Simulation summary

We ran HSE06 ΔSCF on r2SCAN geometries on a Zn atom (neighbours O at 1.93, 2.00 and 2.04 Å; H at 1.69 Å; nearest metal Zn at 2.83 Å; 1.64 Å from the defect) at an O vacancy holding one H (charge +1; as H on metal; the missing O was bonded to 1 In, 1 Ga and 2 Zn; nearest metals Zn at 1.6 Å, In at 2.2 Å, Zn at 2.6 Å, Ga at 3.1 Å and In at 3.4 Å) in amorphous InGaZnO4 (cooled at 270 K/ps) (remark: not checked against measurements; a learned potential made the glass; includes a lasting rearrangement of the glass; without the cell's charged background, about 0.2 eV higher per unit of positive charge) and found that its ΔEB(Zn 2p) with respect to the pristine-film Zn average is 0.08 eV.